First-principles data

At the PBEsol on rescaled r2SCAN geometries level, an unsupported 0.67-nm-thick nanosheet with (010) faces, made of nickel monosilicide [Pnma, no. 62] (slab of 4 atomic layers, ordered F adlayer (3.5 atoms/nm²) on the top surface) (remark: this method missed its lab check on elements' work functions) shows a work function Φ averaged over both faces of 5.07 eV.